{"compound": "CH₃CH(CH₃)OH(ads) → CH₃CH(CH₃)O(ads) + H(ads) on Ru(0001) with 1.3 nm⁻² of preadsorbed 2,3-dimethylbutadiene", "system": "1.59 nm² cell, dmbd: 2,3-dimethylbutadiene", "method": "r²SCAN+rVV10//rev-vdW-DF2", "remark": "the same calculation in rev-vdW-DF2 missed its lab check on clean surfaces' barriers; the clean surface's cell may differ in width", "ΔΔE_TS (covered − clean, each vs. gas phase) [eV]": -0.04}
{"compound": "amorphous indium gallium zinc oxide with an atomic ratio of In:Ga:Zn = 1:1:2", "system": "O atom (bonded to 2 Ga and 2 Zn; to 2 Ga and 1 Zn without the defect; 3.01 Å from the defect) at an O vacancy (charge 0; the missing O was bonded to 2 In and 1 Ga; nearest metals Ga at 1.5 Å, In at 1.7 Å, In at 2.2 Å, Ga at 3.3 Å and Ga at 3.5 Å)", "method": "r2SCAN meta-GGA", "remark": "such values missed their lab check; a learned potential made the glass", "C_Q (e²qQ/h) of ¹⁷O [MHz]": 3.12, "η_Q": 0.81}
{"compound": "Ir(111) with no preadsorbed species", "system": "band of the Hf-Cl stretch of Cl bonded to Hf and Ir (one mode per cell) at the reacting site after the step HfCl4 → HfCl3* + Cl*, cell covering 1.0 square nanometres", "method": "rev-vdW-DF2", "remark": "the product may have lower forms", "average interatomic distance in the bonds that stretch [Å]": 2.412}
{"compound": "dimerized Ge(100)-(2×1) with one terminal Ge-F bond per dimer atom", "system": "etch step (*Ge)GeF3 + HCl(g) → *GeH + GeClF3(g) (HCl breaking the last Ge-Ge back bond; once the site has reacted with 2 F2), computational cell spanning 1.28 nm² in the surface plane", "method": "r²SCAN+rVV10", "remark": "not checked against measurements; may include the relief of strain in an etched pit; other bonds change too", "ΔE (separated reactants → separated products) [eV]": 1.38, "reaction energy from separated reactants to adsorbed products [eV]": 0.70}
{"compound": "tetragonal SrTiO₃(001) exposing a bare SrO surface plane", "system": "etch step SOCl2(g) → Cl (on 4 Sr) + SOCl (on 1 O and 3 Sr), with the surface's Ti-O, Sr-O, Sr-O and Sr-O parted (SOCl2 breaking its S-Cl bond), simulation cell with a 1.21 nm² cross-section parallel to the surface", "method": "ωB97M-V//r²SCAN+rVV10", "remark": "not checked against measurements; a higher saddle may lie on the way; a lower path may exist; the path starts from an adduct; the saddle covers only a later part of the step; the saddle covers only part of the step; the saddle may be that of another motion", "transition-state energy relative to the final state, E_TS − E_FS [eV]": 1.10}
{"compound": "SiO2 on the polar faces of GaN", "system": "N atom (bonded to 4 Ga at 1.88 to 1.98 Å; 2.8 Å from the defect's centre; 1.4 Å into the GaN from the interface at the Ga face (0001) of GaN) at an O vacancy with added F (charge +1; 1.0 Å into the amorphous SiO2 from the interface at the Ga face (0001) of GaN) in a stack", "method": "HSE06 ΔSCF", "remark": "atoms' shifts narrowly missed their lab check; one small model of the interface", "N 1s core-level shift (CLS) from the mean binding energy inside the GaN in the absence of the defect [eV]": 0.77}
{"compound": "dissociation of adsorbed Si₃H₈ into SiH₃SiHSiH₃* and H* on Si-terminated TaSi₂(101̄2) bearing 7.9 CH₃O per nm²", "system": "1.53 nm² of surface per periodic cell", "method": "optB88-vdW//rev-vdW-DF2", "remark": "the same calculation in rev-vdW-DF2 missed its lab check on clean surfaces' barriers; the layer has a lower arrangement that the search missed; the surface itself rearranges; counts from the reactant's rearranged layer; the top may be too high, as its layer is in a higher form than the reactant's; the search may have missed a lower arrangement of the layer; may include a further rebuilding of the surface; getting through the layer probably has a higher barrier; only an estimate, as no saddle converged; it binds differently on the clean surface; further bonds break past the saddle", "ΔΔE_TS (covered − clean, each vs. gas phase) [eV]": 1.95}
{"compound": "Cu occupying a lattice site of Si with additional H near the interface between a film of SiO₂ and its Si(001) substrate", "system": "3.6 Å on the silicon side of interface no. 1", "method": "HISS", "remark": "one site in one model; shallow levels aren't counted", "stable charge state q for E_F = E_V (Si) [e]": 0.00, "stable charge q with the Fermi energy at the bottom of the Si conduction band [e]": -2}